DFT results

With rev-vdW-DF2, we obtain for delta-WO3 (remark: has imaginary modes) an energy of a P-421m structure above this one of 0.006 eV/atom and an energy of a Pbcn structure above this one of 0.001 eV/atom.